First-principles data

| Crystal | Space group | Theory | Bulk modulus B [GPa] |
|---|---|---|---|
| NaLa(O2)2 | Pc | r2SCAN | 88 |
| Ti4Ni2C3 (titanium nickel carbide) | P-3m1 | r2SCAN | 192 |
| Mg2S2Cl3 | P-1 | r2SCAN | 19 |
| intermetallic TiNi2Cu | P6_3/mmc | r2SCAN | 159 |